AcCsO3Pt in C2/m
functional: DFT-r2SCAN
Eg (r2SCAN, no SOC): 0.71 eV

(HCl)2(SeCl4) in C2/c
functional: DFT-r2SCAN
Eg (r2SCAN, no SOC): 3.13 eV

Cl6NaScSn in P-31c
functional: DFT-r2SCAN
Eg (r2SCAN, no SOC): 2.72 eV

Sr5O4 in I4/m
functional: DFT-r2SCAN
Eg (r2SCAN, no SOC): 0.09 eV

P3Sr in C2/m
functional: DFT-r2SCAN
Eg (r2SCAN, no SOC): 0.58 eV

C24H34N4NiS4 in P-1
functional: DFT-r2SCAN
Eg (r2SCAN, no SOC): 1.84 eV

ZnCN3H6I3 in P1
functional: DFT-r2SCAN
Eg (r2SCAN, no SOC): 3.10 eV

ClCsORb2 in Amm2
functional: DFT-r2SCAN
Eg (r2SCAN, no SOC): 1.03 eV